Relaxed structures from a DFT study of the aqueous cleavage of the Cd-Te bond of Cd(OH)(H2O)2-TeH (a cluster model of CdTe) by HF; 3 further explicit waters

They can include metastable forms and fragments. Learned potentials proposed many of the starting structures.

The reactants' complex (1 Cd, 1 F, 13 H, 6 O and 1 Te atoms, singlet), relaxed in B3LYP-D4 in a continuum of water:
22
pbc="F F F"
O 0.753 0.076 1.714
Cd -0.455 1.746 0.764
O -2.139 0.451 -0.182
O 0.666 1.78 -1.24
Te -1.147 4.012 2.103
F 1.247 -0.578 -1.97
O 2.793 -0.669 0.112
O -0.875 -1.715 -1.135
O -0.695 -2.211 1.545
H 1.552 -0.146 1.162
H -0.175 -3.002 1.753
H 3.487 -0.003 -0.003
H 0.877 0.853 -1.583
H 0.139 2.213 -1.929
H -1.931 4.617 0.761
H -1.265 -2.272 -1.825
H 0.222 -0.763 1.73
H -1.752 -0.384 -0.565
H -0.029 -1.323 -1.517
H -2.782 0.164 0.484
H -0.761 -2.192 0.56
H 2.269 -0.656 -0.738

The products' complex (1 Cd, 1 F, 13 H, 6 O and 1 Te atoms, singlet), relaxed in B3LYP-D4 in a continuum of water:
22
pbc="F F F"
O 0.094 2.236 -0.542
Cd 0.06 -0.06 -0.527
O -0.794 -1.329 -2.219
O 2.096 -0.025 -1.653
Te 3.46 2.469 0.466
F -1.837 -0.197 0.603
O -3.258 -1.474 -1.185
O 1.273 -0.851 1.256
O -0.838 -0.903 2.925
H -0.513 2.623 0.11
H -1.758 -1.469 -2.004
H -0.767 -0.874 -3.076
H -1.346 -0.606 2.126
H 2.013 0.333 -2.552
H 3.156 1.616 1.871
H 2.632 0.644 -1.156
H -2.845 -1.02 -0.403
H -3.518 -2.352 -0.869
H 0.643 -0.868 2.025
H 1.956 -0.192 1.473
H -0.916 -0.179 3.565
H 1.006 2.479 -0.231

An intermediate (1 Cd, 1 F, 13 H, 6 O and 1 Te atoms, singlet), relaxed in B3LYP-D4 in a continuum of water:
22
pbc="F F F"
O 2.909 0.655 0.677
Cd -0.686 0.743 1.49
O -2.318 -0.92 1.432
O -0.878 0.981 -0.808
Te -0.648 2.9 3.137
F 0.878 -0.808 1.495
O 0.814 -2.037 -0.851
O 1.643 0.587 -1.732
O -1.836 -1.614 -1.129
H 2.846 1.509 1.131
H -0.886 -1.913 -1.11
H -2.295 -1.275 0.505
H -1.342 0.169 -1.111
H 0.029 0.915 -1.206
H -1.177 3.896 1.908
H 2.207 0.714 -0.925
H 2.187 0.1 1.074
H 0.849 -1.658 0.064
H 2.056 1.103 -2.44
H -3.21 -0.558 1.557
H -2.301 -2.183 -1.76
H 1.161 -1.306 -1.399

An intermediate (1 Cd, 1 F, 13 H, 6 O and 1 Te atoms, singlet), relaxed in B3LYP-D4 in a continuum of water:
22
pbc="F F F"
O 1.874 -0.513 2.51
Cd -1.114 0.444 0.367
O -1.634 -1.64 -0.552
O -1.173 1.13 -1.988
Te -2.448 2.547 1.509
F 1.133 0.213 0.09
O 0.97 -2.246 -0.919
O -0.818 -0.98 2.342
O 1.526 1.465 -2.186
H 2.104 0.253 3.058
H 1.523 1.037 -1.292
H -0.738 -2.025 -0.753
H -0.232 1.357 -2.199
H -1.65 1.975 -2.008
H -2.545 3.356 0.054
H 0.144 -0.896 2.557
H 1.737 -0.153 1.598
H 1.176 -1.361 -0.528
H -0.942 -1.908 2.088
H -2.069 -1.533 -1.413
H 1.842 2.369 -2.037
H 1.336 -2.893 -0.297

The products' complex (1 Cd, 1 F, 13 H, 6 O and 1 Te atoms, singlet), relaxed in B3LYP-D4 in a continuum of water:
22
pbc="F F F"
O 0.034 -2.231 0.924
Cd -0.157 -0.147 -0.158
O 2.144 -0.198 -0.614
O -2.568 -2.186 1.644
Te 3.075 3.085 0.389
F -2.301 -0.026 0.259
O -0.456 -1.326 -2.195
O -0.169 1.884 -1.383
O 0.523 1.021 1.774
H 0.617 -2.176 1.698
H 2.318 -0.328 -1.56
H 2.495 0.706 -0.41
H 1.204 1.678 1.479
H -3.134 -2.816 1.173
H 2.124 3.904 -0.716
H -2.593 -1.345 1.103
H -0.352 -2.282 -2.061
H -1.358 -1.219 -2.537
H 0.587 2.408 -1.055
H -0.953 2.421 -1.18
H -0.2 1.556 2.141
H -0.88 -2.383 1.285

The reactants' complex (1 Cd, 1 F, 13 H, 6 O and 1 Te atoms, singlet), relaxed in B3LYP-D4 in a continuum of water:
22
pbc="F F F"
O 1.802 1.486 1.331
Cd -0.509 1.408 0.553
O -2.357 0.411 -0.7
O 0.541 1.075 -1.492
Te -1.588 3.674 1.653
F 1.238 -1.377 -1.573
O 2.267 -1.124 0.771
O -0.373 -0.738 1.501
O -1.138 -2.023 -0.819
H 2.309 2.107 0.786
H -1.409 -2.914 -1.082
H 2.987 -1.742 0.962
H 0.826 0.109 -1.572
H -0.089 1.221 -2.214
H -3.004 3.493 0.791
H 0.58 -0.983 1.476
H 2.164 0.59 1.122
H -2.069 -0.526 -0.833
H -0.216 -1.872 -1.183
H -3.149 0.362 -0.141
H -0.775 -1.337 0.83
H 1.961 -1.3 -0.168
